Computed values

Compound & Space group & Functional & Remark & ΔE$_{f}$ [eV/atom] \\
\hline
rhombohedral Cs$_{2}$FeSe$_{2}$O$_{6}$ & R-3m & GGA-PBEsol & - & -1.22 \\
rhombohedral CSi$_{5}$ & R32 & PET-OMat-S (machine-learned potential) & - & 0.23 \\
monoclinic B$_{7}$N$_{2}$P$_{2}$As$_{3}$ & Cm & r2SCAN meta-GGA & - & -0.12 \\
tetragonal Hf$_{4}$Ru$_{3}$Zn & P4/mmm & GGA-PBEsol & - & -0.62 \\
trigonal CoPt$_{2}$In$_{3}$ & P-3m1 & HSE06 hybrid DFT & doubtful: it includes the strain energy of another functional's geometry & -0.47 \\
rhombohedral ordered Cd$_{0.2}$Zn$_{0.8}$Se$_{0.8}$Te$_{0.2}$ & R3m & HSE06 hybrid DFT & - & -0.75 \\
HfZr7B4N4 & Cm & PET-OMat-S (machine-learned potential) & - & -1.28 \\
GeCl2F2 & Fdd2 & rev-vdW-DF2 & - & -1.71 \\
rhombohedral MgSnBr$_{6}$ & R-3 & r2SCAN meta-GGA & - & -1.16 \\
rhombohedral ordered NaSbSe$_{0.5}$S$_{1.5}$ & R-3m & MS-B86bl & doubtful: it includes the strain energy of another functional's geometry & -0.59 \\
rhombohedral Mg$_{2}$PdGaO$_{6}$ & R3 & r2SCAN meta-GGA & - & -1.80 \\
trigonal SnW$_{3}$Se$_{5}$Te$_{3}$ & P3m1 & DFT-LDA & - & -0.11 \\